{"formula": "Hf3NbS8", "sg": "P-3m1, No. 164", "xc": "rVV10", "elastic tensor component C33 [GPa]": 46.86, "elastic tensor component C44 [GPa]": 11.35, "Poisson's ratio (Hill)": 0.230}
{"formula": "Be4HgS5", "sg": "R3m, No. 160", "xc": "DFT (PBEsol)", "hole effective mass (harmonic mean over directions) [m₀]": 0.697, "Voigt–Reuss–Hill shear modulus [GPa]": 47.72, "Young's modulus E in the Hill approximation [GPa]": 120.7, "elastic tensor component C11 [GPa]": 146.6, "elastic tensor component C12 [GPa]": 47.40}
{"formula": "V2MoTe6", "sg": "C2/m", "case": "-1.5% uniaxial strain along [010]", "xc": "DFT (LDA)", "average volume per atom [Å³ per atom]": 23.7}
{"formula": "InPbSb", "sg": "P6_3mc, No. 186", "xc": "hybrid DFT (HSE06)", "formation energy [eV atom⁻¹]": -0.01}
{"formula": "ZrScFePd", "sg": "I4/mmm", "xc": "PET-OMat-S (machine-learned potential)", "v_t (polycrystal) [km s⁻¹]": 2.480, "θ_D^el [K]": 322.6}
{"formula": "V2Ga", "sg": "I4/mmm, No. 139", "xc": "DFT (r2SCAN)", "formation energy [eV atom⁻¹]": -0.25}
{"formula": "La4SiGeS2", "sg": "I-4m2", "xc": "DFT (PBEsol)", "elastic tensor component C44 [GPa]": 24.20, "Poisson's ratio (Hill)": 0.267, "longitudinal sound speed in the polycrystalline material [km s⁻¹]": 4.680, "v_t (polycrystal) [km s⁻¹]": 2.639, "θ_D^el [K]": 291.8}
{"formula": "InAl3Sb4", "sg": "Pmm2, No. 25", "xc": "DFT (r2SCAN)", "density [g/cm³]": 4.606, "mean NN distance [angstrom]": 2.691, "unit cell dimension a [angstrom]": 4.430, "unit cell dimension b [angstrom]": 8.870, "c [angstrom]": 6.263, "average of the 4 shortest interatomic distances from the Sb site [angstrom]": 2.715}